Li4MnV3(PO4)4 (Pm)
functional: r²SCAN+U shifted to the HSE06 gap
lowest photon energy with direct absorption coefficient α_dir ≥ 1 μm⁻¹: 4.45 eV
calculated onset–gap separation (E_onset − E_gap): 0.51 eV
lowest photon energy with direct absorption coefficient α_dir ≥ 10 μm⁻¹: 7.91 eV
589 nm absorption coefficient due to k-conserving transitions: 0.00 per μm
limiting efficiency of a 0.5-micrometre-thick solar cell based on the direct absorption spectrum: 0.0 %

C14H13N3O4S (P-1)
functional: r²SCAN+rVV10 shifted to the HSE06 gap
lowest photon energy with direct absorption coefficient α_dir ≥ 1 μm⁻¹: 2.89 eV
calculated onset–gap separation (E_onset − E_gap): 0.09 eV
lowest photon energy with direct absorption coefficient α_dir ≥ 10 μm⁻¹: 3.04 eV
589 nm absorption coefficient due to k-conserving transitions: 0.00 per μm
limiting efficiency of a 0.5-micrometre-thick solar cell based on the direct absorption spectrum: 4.8 %

Cs2Li2GeS4 (P-1)
functional: r²SCAN+rVV10 shifted to the HSE06 gap
lowest photon energy with direct absorption coefficient α_dir ≥ 1 μm⁻¹: 3.86 eV
calculated onset–gap separation (E_onset − E_gap): 0.19 eV
lowest photon energy with direct absorption coefficient α_dir ≥ 10 μm⁻¹: 4.31 eV
589 nm absorption coefficient due to k-conserving transitions: 0.00 per μm
limiting efficiency of a 0.5-micrometre-thick solar cell based on the direct absorption spectrum: 0.3 %

IrP3O9 (P-1)
functional: r²SCAN shifted to the HSE06 gap
lowest photon energy with direct absorption coefficient α_dir ≥ 1 μm⁻¹: 4.35 eV
calculated onset–gap separation (E_onset − E_gap): 0.11 eV
lowest photon energy with direct absorption coefficient α_dir ≥ 10 μm⁻¹: 4.90 eV
589 nm absorption coefficient due to k-conserving transitions: 0.00 per μm
limiting efficiency of a 0.5-micrometre-thick solar cell based on the direct absorption spectrum: 0.0 %

CsAl(SeO4)2 (C2/m)
functional: r²SCAN shifted to the HSE06 gap
lowest photon energy with direct absorption coefficient α_dir ≥ 1 μm⁻¹: 6.15 eV
calculated onset–gap separation (E_onset − E_gap): 0.54 eV
lowest photon energy with direct absorption coefficient α_dir ≥ 10 μm⁻¹: 6.98 eV
589 nm absorption coefficient due to k-conserving transitions: 0.00 per μm
limiting efficiency of a 0.5-micrometre-thick solar cell based on the direct absorption spectrum: 0.0 %

RbAgO (I4/mmm)
functional: r²SCAN shifted to the HSE06 gap
lowest photon energy with direct absorption coefficient α_dir ≥ 1 μm⁻¹: 3.17 eV
calculated onset–gap separation (E_onset − E_gap): 0.32 eV
lowest photon energy with direct absorption coefficient α_dir ≥ 10 μm⁻¹: 4.03 eV
589 nm absorption coefficient due to k-conserving transitions: 0.00 per μm
limiting efficiency of a 0.5-micrometre-thick solar cell based on the direct absorption spectrum: 2.4 %

LiRhTiO4 (Imma)
functional: r²SCAN shifted to the HSE06 gap
lowest photon energy with direct absorption coefficient α_dir ≥ 1 μm⁻¹: 2.94 eV
calculated onset–gap separation (E_onset − E_gap): 0.18 eV
lowest photon energy with direct absorption coefficient α_dir ≥ 10 μm⁻¹: 3.37 eV
589 nm absorption coefficient due to k-conserving transitions: 0.00 per μm
limiting efficiency of a 0.5-micrometre-thick solar cell based on the direct absorption spectrum: 5.3 %

6H-cadmium diiodide (P3m1)
functional: r²SCAN shifted to the HSE06 gap + spin-orbit coupling
lowest photon energy with direct absorption coefficient α_dir ≥ 1 μm⁻¹: 3.40 eV
calculated onset–gap separation (E_onset − E_gap): 0.49 eV
lowest photon energy with direct absorption coefficient α_dir ≥ 10 μm⁻¹: 3.87 eV
589 nm absorption coefficient due to k-conserving transitions: 0.00 per μm
limiting efficiency of a 0.5-micrometre-thick solar cell based on the direct absorption spectrum: 1.7 %